First-principles data

[TPSS] Ru-Ni-Rh-Al compound Ru3NiRh2Al6 (Cmmm, #65): electronic density of states near the Fermi level (within about 0.4 eV) = 0.408 states/eV per atom
[DFT-PBEsol] Fe6SnGe2Si3 (P3m1, #156), +3.6% uniaxial strain along [0001], other dimensions held: electronic density of states near the Fermi level (within about 0.4 eV) = 0.861 states/eV per atom, spin polarization around the Fermi energy = -55.76 %, largest on-site spin moment = 1.290 μB, uniaxial stress (+ tensile, − compressive) = 8.664 GPa
[DFT-PBEsol] W-Cr compound W6Cr7 (R-3m, #166) (remark: doubtful: the average over energy may be far from the value at the Fermi level itself, and can even change the other way): electronic density of states near the Fermi level (within about 0.4 eV) = 1.069 states/eV per atom
[DFT (r2SCAN)] Nb2CN (P4/mmm, #123): electronic density of states near the Fermi level (within about 0.4 eV) = 0.411 states/eV per atom
[revPBE] Ta2Si4CGe5 (P3m1, #156): electronic density of states near the Fermi level (within about 0.4 eV) = 0.557 states/eV per atom
[DFT (LDA)] Ru-Pt-Ni-Al compound Ru4Pt2NiAl7 (P4mm, #99), -1.2% uniaxial strain along [110]: electronic density of states near the Fermi level (within about 0.4 eV) = 0.448 states/eV per atom
[DFT-PBEsol] NbWV2O8 (niobium tungsten vanadium oxide) (Cmm2, #35), +2.4% biaxial strain in the (100) plane: electronic density of states near the Fermi level (within about 0.4 eV) = 0.417 states/eV per atom, spin polarization around the Fermi energy = 17.88 %, largest on-site spin moment = 1.616 μB, strain energy = 17.22 meV per atom, direction-averaged in-plane stress σip (positive for tension) = 10.56 GPa
[AM05] Ni3O4 (nickel oxide) (Fd-3m, #227): electronic density of states near the Fermi level (within about 0.4 eV) = 0.641 states/eV per atom
[rVV10] TiCoSi (titanium cobalt silicide) (Pnma, #62), on the lattice of VCoSi (remark: doubtful: the average over energy may be far from the value at the Fermi level itself, and can even change the other way): electronic density of states near the Fermi level (within about 0.4 eV) = 0.764 states/eV per atom
[DFT-PBEsol] HfTi2TaO8 (hafnium titanium tantalum oxide) (Imm2, #44): electronic density of states near the Fermi level (within about 0.4 eV) = 0.426 states/eV per atom, spin polarization around the Fermi energy = 45.82 %, largest on-site spin moment = 0.418 μB
[rSCAN] NbWV2S8 (niobium tungsten vanadium sulfide) (P-6m2, #187), no spin (remark: doubtful): electronic density of states near the Fermi level (within about 0.4 eV) = 0.534 states/eV per atom
[DFT-PBE] Mo3P (molybdenum phosphide) (I-42m, #121): electronic density of states near the Fermi level (within about 0.4 eV) = 0.702 states/eV per atom
[DFT (r2SCAN)] WGeSi (C2/m, #12), +2.4% biaxial strain in the (010) plane, other dimensions held: electronic density of states near the Fermi level (within about 0.4 eV) = 0.186 states/eV per atom, strain energy = 24.95 meV per atom, direction-averaged in-plane stress σip (positive for tension) = 11.16 GPa
[DFT-PBEsol] Fe-Co-Pd-Ni compound FeCoPdNi (Pmm2, #25), on the lattice of FePtPdNi: electronic density of states near the Fermi level (within about 0.4 eV) = 0.973 states/eV per atom, spin polarization around the Fermi energy = -63.33 %, largest on-site spin moment = 3.155 μB
[DFT-PBE] zinc-blende CrSb: electronic density of states near the Fermi level (within about 0.4 eV) = 0.484 states/eV per atom, spin polarization around the Fermi energy = 98.34 %, largest on-site spin moment = 3.210 μB, total energy with respect to the P63/mmc structure = 501.0 meV per atom [experiment: CrSb (P63/mmc): ordered moment 2.7 μB (for Cr, 298 K, neutron diffraction)]
[GFN1-xTB (tight binding)] SnC9Si6 (P3m1): electronic density of states near the Fermi level (within about 0.4 eV) = 0.141 states/eV per atom